Calculations on YSc2In3N6 in I4mm with GGA-PBEsol yield an energy relative to the P4mm order with 40% unlike pairs of -4.888 meV/atom.